First-principles data

| crystal | symmetry | method | result |
|---|---|---|---|
| Bi₆IrO₁₂ | R-3, #148 | HSE | calculated band gap 1.48 eV |
| Sr₅O₄ | I4/m, #87 | r²SCAN | elongation of the equilibrium shape 1; flatness of the equilibrium shape 1.06; share of the equilibrium shape on its main form of face 60 %; mean surface energy of the equilibrium shape 0.43 J/m²; formation energy of a 5 nm particle -2.472 eV per atom; sphericity of the equilibrium shape 0.82 |